DFT results

HSE06 predicts that KHgPdCl6 (C2) has a calculated band gap of 2.1 eV.
HSE06 predicts that C44H28LiN4 (P-1) has a calculated band gap of 0.8 eV.
HSE06 gives Li2SrGeSe4 (I-42m) a calculated band gap of 2.2 eV.
HSE06 gives Ni2MgP2 (I4/mmm) a calculated band gap of 0.0 eV.